Calculated properties

With PBE, we obtain for NaLaSn2O6 (P4/mmm) (at 12 GPa) an elastic constant C33 of 355.6 GPa and an elastic constant C44 of 59.03 GPa.
Calculations on FeAsCl (Pmn2_1, No. 31) with r2SCAN0 yield a calculated band gap of 2.3 eV.
Calculations on CuAsF4 (R-3m, No. 166) with LDA yield a volume of 12 Å³/atom.
Calculations on Al3B4N7 (Cm, No. 8) (at 4 GPa) with rVV10 yield a calculated smallest direct gap of 3.216 eV.